Computed values

* Co$_{2}$BaN$_{2}$ (101) surface (I4/mcm), film thickness 7.5 Å: r2SCAN workfunction 3.34 eV
* GaMnLa$_{3}$Se$_{7}$ (P6$_{3}$), neutral vacant Se site (site 2 of 3), pure-element reservoirs, 24-atom supercell: PBEsol (remark: not the ground state) ΔE$_{f}$ 2.33 eV
* CoC$_{4}$N$_{2}$H$_{4}$Cl$_{2}$, neutral antisite N on the C sublattice in a sheet, supercell of 26 atoms: PBEsol total spin magnetic moment of the cell 3 Bohr magnetons, largest single-site spin moment (m$_{max}$) 0.942 Bohr magnetons
* GaMnInF$_{6}$ (11$\bar{2}$0) surface (P312), film thickness 10.9 Å: r2SCAN+rVV10 magnetic moment per atom 0.56 μB/atom
* InCoIrSc (110) surface (F$\bar{4}$3m), film thickness 8.9 Å: r2SCAN+rVV10 N(E) within ~0.2 eV of E$_{F}$ 0.716 states/eV per atom
* Ag$_{4}$Sc (I4/m), Pb substitutional on Ag, with 25% lead: vdW-DF3-opt1 (remark: doubtful: the average over energy may be far from the value at the Fermi level itself, and can even change the other way) N(E) within ~0.4 eV of E$_{F}$ 0.439 states/eV per atom
* SnNbTa (100) surface (I4mm), film thickness 3.5 Å: HISS+SOC workfunction 3.59 eV
* Ta2Mo2Se5Te3 (P3m1): rVV10 N(E) within ~0.4 eV of E$_{F}$ 0.437 states/eV per atom, largest single-site spin moment (m$_{max}$) 0.000 Bohr magnetons
* cubic BaPbAlBiO₆ (No. 216): r2SCAN E$_{f}$ -2.04 eV/atom
* A15 IrV$_{3}$, Pb substitutional on vanadium, 1/24 substitution: HSE06 (remark: doubtful: it includes the strain energy of another functional's geometry) substitution energy 2.99 eV
* ZrHf$_{4}$C$_{2}$N$_{3}$ (110) surface (I4mm), film thickness 6.8 Å: HISS theoretical band gap 0.00 eV
* Ir$_{4}$YSr (F$\bar{4}$3m), neutral antisite Ir on the Y sublattice, supercell of 24 atoms: r2SCAN mean outward relaxation of the nearest neighbours around the defect -0.084 Å, largest displacement magnitude among host-lattice atoms 0.155 Å
* CuHf$_{6}$Te$_{2}$ (10$\bar{1}$0) surface (P$\bar{6}$2m), film thickness 6.5 Å: HSE06 theoretical band gap 0.00 eV
* In$_{2}$TeS (Ima2): r2SCAN E$_{f}$ -0.46 eV/atom
* Cd2Hg2S3Te (Pm), neutral Cd-on-Hg antisite (next to 3 S and 1 Te), 32-atom cell, from the pure elements: LDA ΔE$_{f}$ -0.68 eV
* BiSrO$_{2}$Cl (010) surface (P2$_{1}$/m), film thickness 8.4 Å: TM ionisation energy 5.52 eV